Computed values

Task: estimate the r²SCAN result for YScAl2O6 [Pmn2_1].
Answer: formation energy -3.60 eV/atom

Task: estimate the r²SCAN result for the (010) surface plane of Na7Mg8CdOF23 [Pm] (a different cut).
Answer: surface energy 0.66 J/m2

Q: What does r²SCAN give for CaHf4O9 [P-1]?
A: The formation energy is -3.75 eV/atom.

Task: estimate the r²SCAN result for MnSc3Zr4N8 [C222].
Answer: volume 11.7 Å³/atom

Task: estimate the HSE06 result for Li4CdGe2TeSe6 [Cc].
Answer: computed band gap 2.52 eV

Q: What does r²SCAN give for the (100) surface plane of TaAu2 [Immm]?
A: The surface energy is 1.46 J/m2.

Task: estimate the HSE06 result for SrY2Ge4O12 [P4/nbm].
Answer: computed band gap 5.24 eV

Q: What does r²SCAN+rVV10 give for the (10-11) surface plane of Lu2ZrN2 [P-3m1]?
A: The surface energy is 1.74 J/m2.

Task: estimate the HSE06 result for Zn5Re2N8 [P-4].
Answer: volume 13.0 Å³/atom

Q: What does r²SCAN give for YWPd6 [P4/mmm]?
A: The volume is 16.0 Å³/atom.

Task: estimate the r²SCAN result for Ti7Ta2O7N2 [Amm2].
Answer: formation energy -2.47 eV/atom

Q: What does HSE06, as a correction to r²SCAN+rVV10 give for the (001) surface plane of Sb8Se9S3 [P-1]?
A: The ionisation energy by HSE06 is 5.35 eV and the electron affinity by HSE06 at the most stable face is 3.90 eV.